phonons alone in r2SCAN, at 300 K predicts that B2 ruthenium monosilicide has a mean free path of electrons at 300 K in r2SCAN, with any correction for spin-orbit coupling of 44.1 nm and a phonon-limited resistivity at 300 K in r2SCAN, with any correction for spin-orbit coupling of 4.55 μΩ cm.